Calculated properties

- reaction Rh(CH2CHCHCH2)Cp(g) + 5/6 chd(g) → Rh(s) + 3/2 C6H6(g) + CpH(g) + 4/3 H2(g), chd: 1,3-cyclohexadiene: CCSD(T) with measured sublimation enthalpies enthalpy change of the reaction at 298 K -0.77 eV
- reaction RuOF4(g) + 1/3 (CH3)3CNH2(g) → Ru(s) + 2/3 CF2O(g) + 1/3 HCN(g) + 1/3 CO(g) + 1/3 H2(g) + 8/3 HF(g): ωB97M-V with measured sublimation enthalpies (remark: this method missed its lab check) enthalpy change of the reaction at 298 K -3.98 eV
- reaction Ir(C2H4)2Cp(g) + 5/2 HCHO(g) → Ir(s) + 9/2 C2H4(g) + 5/2 CO(g): ωB97M(2) with measured sublimation enthalpies (remark: the same calculation in ωB97M-V missed its lab check) enthalpy change of the reaction at 298 K 0.86 eV
- reaction MoH2(EtCp)2(g) + 28 N2O(g) → Mo(s) + 14 CO2(g) + 10 H2(g) + 28 N2(g): ωB97M-V with measured sublimation enthalpies (remark: this method missed its lab check) enthalpy change of the reaction at 298 K -83.37 eV
- reaction ScCp3(g) + 6 [AlH(CH3)2]2(g) → Al3Sc(s) + 3 AlCp(g) + 6 Al(CH3)3(g) + 3 H2(g) + 6 CH4(g): ωB97M(2) with measured sublimation enthalpies and rev-vdW-DF2's formation energy of the solid (remark: the same calculation in ωB97M-V missed its lab check) enthalpy change of the reaction at 298 K 3.76 eV